Calculated properties

gas-phase reaction Al(CF3)Cl2 → AlCl2 + CF3 | r2SCAN-D4//PBE0-D3(BJ) (remark: not checked against measurements) | bond dissociation enthalpy at 298 K: 287.9 kJ/mol
a 3-atom Rh cluster on bare Si0.5Ge0.5(100), with buckled dimers (p(2×2)), lowest form found, including any reaction with the surface | r2SCAN+rVV10 (remark: this method missed its lab check; an atom lies within the surface; may include a change of the surface itself; it reacts with the surface, and a lower structure may well be missing) | binding energy per atom against isolated adatoms (positive if bound): 0.70 eV
gaseous AlMe(nBu)⁺, singlet, cation of: butyl(methyl)aluminium | ωB97X-D3(BJ) | shortest Al-C distance (center to ligand): 1.909 Å | longest Al-C distance (center to ligand): 1.917 Å | C-Al-C angle: 161 degrees
the gas-phase reaction TiCl(NMe2)3 → Ti(NMe2)3 + Cl | ωB97M(2)//PBE0-D3(BJ) | bond dissociation enthalpy at 298 K: 489.7 kJ/mol
a-InGaZnO (In:Ga:Zn = 5:1:6) with one O atom replaced by N, first coordination shell of the O site before defect formation: Zn 2.02 Å, In 2.14 Å, Zn 2.24 Å, In 2.36 Å | HISS (remark: a learned potential made the glass; not checked against measurements, and a related check on crystals missed; one site in one model) | transition level below conduction band (+1/-1): 0.68 eV | transition level above valence band (+1/-1): 2.44 eV
reaction Ti(CH3C(CH2)CH3)(N(CH3)2)2Cl* → Ti(N(CH3)2)2Cl* + CH3C(CH2)CH3* on Al-terminated Al3Ti(110) | RPBE//rev-vdW-DF2 (remark: this method puts whole depositions too far uphill) | reaction energy (each species adsorbed separately): -1.07 eV
amorphous InGaZnO4 (cooled at 3 K/ps), O atom (bonded to 1 In, 1 Ga and 1 Zn; 3.18 Å from the defect) at an O vacancy holding two H (charge +2; as one H on metal and a hydroxyl; the missing O was bonded to 3 In and 1 Zn; nearest metals In at 2.1 Å, In at 2.1 Å, In at 2.6 Å, Zn at 2.7 Å and Ga at 3.2 Å) | HSE06 on r2SCAN geometries (remark: such values missed their lab check; a learned potential made the glass) | quadrupole coupling C_Q of ¹⁷O: 4.55 MHz
gas-phase ion-pair formation e⁻ + InBr3(py) → InBr2(py)⁺ + Br⁻ + e⁻, py: pyridine | B2GP-PLYP-D3(BJ)//ωB97X-D3(BJ) (remark: not checked against measurements) | thermochemical threshold energy at 0 K: 6.55 eV
amorphous indium gallium zinc oxide with an atomic ratio of In:Ga:Zn = 10:1:1, O atom (bonded to 3 In; 2.53 Å from the defect) at interstitial H (charge -1; as H on metal; nearest metals In at 1.9 Å, In at 2.2 Å, In at 2.5 Å, In at 3.4 Å and In at 3.6 Å) | r²SCAN (remark: such values missed their lab check; a learned potential made the glass; usually not the lowest form at this charge; includes a lasting rearrangement of the glass) | quadrupole coupling C_Q of ¹⁷O: 5.52 MHz | field-gradient asymmetry η: 0.26
dehydrated amorphous SiO<sub>2</sub> with strained, exposed Si sites and 1.4 free OH/nm², Cl atom (bonded to Zr; one of 4 alike) of intact adsorbed ZrCl4, adsorbed at an areal density of 0.69/nm² | HSE06 ΔSCF on r2SCAN+rVV10 geometries (remark: its lab check passed, but had no case like this; one small patch, and a learned potential made the glass; the surface is metastable, as it has a lower form; at best metastable, as a reacted form is lower) | core-level Cl 2p3/2 binding energy (from the vacuum level of the adsorbate-free surface, calibrated to one measured line): 204.71 eV
reaction MoF<sub>2</sub>Cl<sub>2</sub>(g) + e⁻ → MoFCl<sub>2</sub>⁺(g) + F(g) + 2e⁻ | r2SCAN-D4//ωB97X-D3(BJ) (remark: not checked against measurements) | thermochemical threshold energy at 0 K: 13.71 eV
a-Si<sub>3</sub>N<sub>4</sub> with an areal density of 4.3 per nm² for NH<sub>2</sub> and 4.3 per nm² for NH, reaction CF3C2H4SH → C3H4F3S* + H* (by S-H scission, opening one of the surface's Si-N bonds), simulation cell cross-section 1.16 nm² | HSE06-D3(BJ)//r2SCAN+rVV10 (remark: r2SCAN+rVV10 missed its lab check on barriers; its edge-sharing tetrahedra may be unusually reactive; one patch of a glass that a learned potential made; the slab has a lower form) | activation barrier (from the adsorbed state): 0.77 eV | transition-state energy (relative to the separated reactants): -0.09 eV
amorphous indium gallium zinc oxide with an atomic ratio of In:Ga:Zn = 4:1:1, O atom (bonded to 3 In and 1 Zn; 3.67 Å from the defect) at interstitial H (charge -1; as a hydroxyl; nearest metals In at 2.4 Å, Zn at 2.6 Å, In at 2.8 Å, In at 2.8 Å and In at 3.1 Å) | r²SCAN (remark: not checked against measurements; a learned potential made the glass; metals trap two of the electrons, and in HSE06 such forms are almost never as stable as charge +1; includes a lasting rearrangement of the glass; without the cell's charged background, about 0.2 eV higher per unit of positive charge; with the core hole its sign may differ) | initial-state O 1s binding-energy shift (relative to its element's mean in the defect-free film): -0.16 eV | initial-state O 1s binding-energy shift (relative to the same atom without the defect): -0.27 eV
amorphous indium gallium zinc oxide with an atomic ratio of In:Ga:Zn = 5:1:3, Zn atom (bonded to 4 O; 3.74 Å from the defect) at an O vacancy holding two H (charge 0; as two H on metals; the missing O was bonded to 3 In and 1 Ga; nearest metals Ga at 1.9 Å, In at 2.3 Å, In at 2.3 Å, In at 2.4 Å and In at 3.5 Å) | r²SCAN (remark: such values missed their lab check; a learned potential made the glass; the sign means little, as η is near 1) | quadrupole coupling C_Q of ⁶⁷Zn: 15.5 MHz | field-gradient asymmetry η: 0.91
transformation of HOCl plus GeH<sub>2</sub>(GeH<sub>3</sub>)<sub>2</sub> into HCl plus GeH<sub>2</sub>(GeH<sub>3</sub>)(OGeH<sub>3</sub>) under aqueous conditions, purely implicit solvation in pure water, undissociated molecules at 1 M | PBE0-D3(BJ)/SMD//B3LYP-D4 (remark: checked against only a few measurements) | Gibbs energy of reaction at 25 °C: -241.7 kJ/mol
5-atom molybdenum cluster supported on monolayer PtSe<sub>2</sub> in the 1T phase, putative global minimum, unreacted with the surface | r2SCAN+rVV10 (remark: this method missed its lab check; rests on an intact structure that is metastable against reacting with the surface) | binding energy per atom against isolated adatoms (positive if bound): 1.66 eV | energy to detach one atom as an isolated adatom: 2.59 eV | energy per atom relative to the bulk metal: 2.70 eV | binding energy per atom against free atoms (positive if bound): 3.29 eV | energy to split into adsorbed clusters of 3 and 2 atoms: 3.08 eV
interstitial O in amorphous In-Ga-Zn-O with an In:Ga:Zn atomic ratio of 3:1:1, site geometry at q = 0: peroxide, O(1)–Ga 2.08 Å, O(1)–In 2.11 Å, O(2)–In 2.18, 2.24, 2.43 Å | HSE (remark: a learned potential made the glass; not checked against measurements, and a related check on crystals missed; one site in one model) | transition level above valence band (0/-2): 1.39 eV
antipolar orthorhombic (Pbca) Hf0.5Zr0.5O2 with Ca on 3.12% of the cation sites and compensating vacancies on 1.56% of the O sites, clamped to the polar phase's (001) plane at +1% biaxial strain, in its own lowest orientation, one quasi-random Zr16Hf15CaO63 cell | r2SCAN+rVV10 | mean Bader charge of Ca: 1.58 e | mean Bader charge of Hf: 2.73 e | mean Bader charge of Zr: 2.69 e | mean Bader charge of O: -1.36 e
the reaction SiH2N(C(CH3)(NCH3))(CH3)* → SiHN(C(CH3)(NCH3))(CH3)* + H* on Cu(111) | harmonic transition-state theory on RPBE//rev-vdW-DF2 | log10 of the forward rate constant in s⁻¹ (200 °C): 8.0 | log10 of the forward rate constant in s⁻¹ (300 °C): 8.9 | log10 of the forward rate constant in s⁻¹ (400 °C): 9.6 | log10 of the backward rate constant in s⁻¹ (300 °C, per site at unit coverages): 10.5
amorphous In-Zn oxide (In:Zn = 5:1), O atom (bonded to 3 In; 1.67 Å from the defect) at interstitial H (charge -1; as a hydroxyl; nearest metals In at 2.4 Å, In at 2.6 Å, In at 2.6 Å, In at 2.9 Å and In at 3.0 Å) | LAK on r2SCAN geometries (remark: such values missed their lab check; a learned potential made the glass; it may ionize in a larger cell; metals trap two of the electrons, and in HSE06 such forms are almost never as stable as charge +1; includes a lasting rearrangement of the glass) | quadrupole coupling C_Q of ¹⁷O: -2.12 MHz
monoclinic HfO2 (P21/c), interstitial C, net spin 1 μB at charge -3 and 0 μB at charge -4, in a metastable form at charge -4 | HSE (remark: one charge is never the lowest (negative U); the same atoms are lower as another defect) | transition level above valence band (-3/-4): 4.43 eV | transition level below conduction band (-3/-4): 1.29 eV
gas-phase reaction SiH3(NiPr2) + H2O → SiH3(OH) + HNiPr2 | r2SCAN-D4//PBE0-D3(BJ) (remark: not checked against measurements; the barrier from the reactants' complex may be much higher) | activation enthalpy at 298 K (one step, from separated reactants): 56.8 kJ/mol
the gas-phase reaction Al(CH3CH(CH3)O)(CH3)2 + Si(OOH)(OSiH3)3 → Al(OOSi(OSiH3)3)(CH3CH(CH3)O)(CH3) + CH4, second reactant: a molecular model of a hydroperoxide; surface modeled: silica | ωB97X-D3(BJ) (remark: the new group bends back onto the metal, which a surface may not allow) | Al-O distance (new bond in the first product): 1.81 Å | Al-O Mayer bond order (new bond in the first product): 0.81 | Hirshfeld charge on the Al in the first product: 0.53 e
the reaction (CH3)3CNH2* → CH3C(CH2)(CH3)NH2* + H* on Ir(111) | optB88-vdW//rev-vdW-DF2 (remark: not checked against measurements) | reaction energy (each species adsorbed separately): -0.16 eV
appearance of H⁺ from gaseous HNC under electron impact (co-products: CN + 2 e⁻), parent molecule: hydrogen isocyanide | ωB97M-V//ωB97X-D3(BJ) | thermochemical threshold energy at 0 K: 18.57 eV
uncharged aqueous species [NiF(OH)(H<sub>2</sub>O)<sub>4</sub>], triplet state, octahedral geometry | ωB97M-V/SMD//B3LYP-D4 with no outer waters | intrinsic atomic orbital charge on Ni: 1.40 e | intrinsic atomic orbital charge on the F ligand: -0.86 e | mean intrinsic atomic orbital charge per water ligand: 0.07 e | intrinsic atomic orbital charge on the hydroxide ligand: -0.83 e | intrinsic atomic orbital charge on the most positive H: 0.427 e | spin population on Ni: 1.79
single Cu atom on freestanding pristine monolayer MoSe<sub>2</sub> in the 1H phase | RPBE on r2SCAN+rVV10 geometries (remark: the same calculation in r2SCAN+rVV10 missed its lab check) | binding energy (at its deepest site, against the free atom, positive if bound): 0.68 eV | energy relative to the free atom (at the transition state for passing through): 1.77 eV
bare (110) face of RuAl, surface Ru atom (bonded to 6 Al and 4 Ru, and to P of the adsorbate; level with the adsorbate-free surface's top heavy atom; one of 2 alike) beside reacted PCl3 (split into P (on Al and Ru) and 3 × Cl (on Al and Ru)), adsorbed at an areal density of 1.00/nm² | PBEsol ΔSCF on r2SCAN+rVV10 geometries (remark: its lab check passed, but had no case like this; other products may be lower) | core-level Ru 3d5/2 binding-energy shift (relative to the substrate's own line): 0.32 eV
Sc,F-codoped polar orthorhombic HfO<sub>2</sub> (Pca2₁) with Sc on 6.25% of cation sites and F on 3.12% of anion sites, fully relaxed Hf<sub>30</sub>Sc<sub>2</sub>O<sub>62</sub>F<sub>2</sub> supercell, one special quasi-random structure | DFT-LDA (remark: not checked against measurements) | lattice constant a: 5.179 Å | lattice constant b: 4.976 Å | lattice constant c: 5.003 Å
gaseous ZrOBr⁻, singlet, anion of: bromooxozirconium | B2GP-PLYP-D3(BJ)//ωB97X-D3(BJ) | electronic energy of the triplet relative to the singlet: 0.20 eV
wurtzite-structure AlN with 33.3% of its cation sites occupied by La, (0001) epitaxial film, -1% biaxial strain, alloy modeled by one Al<sub>32</sub>La<sub>16</sub>N<sub>48</sub> SQS | r²SCAN (remark: not checked against measurements) | longitudinal sound speed along c at open circuit: 7.06 km/s
Mg at the Σ3 (112)[1-10] CTB in BCC Mo, segregant areal density 1.37 nm^-2 | r²SCAN (remark: this method missed its lab check; the solute's site lies off the boundary plane) | segregation energy from its most stable site in bulk Mo (negative if bound) (most stable site): -0.02 eV